Simulation summary

HSEsol run on NaH3ZnO3 (110) in P4_2bc, no. 106, slab thickness = 7.6 Å finished: calculated Eg = 4.9 eV
r2SCAN meta-GGA run on Ni3Cu2Al (0001) in P-3m1, no. 164, slab thickness = 6.2 Å finished: calculated Eg = 0.0 eV
HSE06 hybrid DFT run on ZrTiTe3 in P21/m, (010) surface, 7.6 Å film finished: calculated Eg = 0.4 eV
HISS run on YScCu2O4 (11-20) in P-3m1, no. 164, slab thickness = 6.7 Å finished: calculated Eg = 4.0 eV
HISS run on K2AgVS4 in Fddd, no. 70 finished: calculated Eg = 2.8 eV
HSE06 hybrid DFT run on LaNiGe2 in Cmcm, no. 63 finished: calculated Eg = 0.0 eV
DFT (PBEsol) run on PtAuBi2 in R-3m, no. 166 finished: calculated Eg = 0.0 eV
HSE06 hybrid DFT run on Ti6VMoC6N2 in Pm, no. 6 finished: calculated Eg = 0.0 eV
HSE06 hybrid DFT run on V2Ir3Al in P4/mmm, (110) surface, 5.9 Å film finished: calculated Eg = 0.0 eV
sX-LDA run on Ba2VO4 in I4/mmm finished: calculated Eg = 3.0 eV
DFT (PBEsol) run on Sc3BiTe2, slab cut parallel to the (001) plane, slab thickness of about 12 Å, surface indexed in the ordered cell finished: calculated Eg = 0.0 eV
HSE06 hybrid DFT run on Pt2AuZn6 (010) in C2/m, no. 12, slab thickness = 5.7 Å finished: calculated Eg = 0.0 eV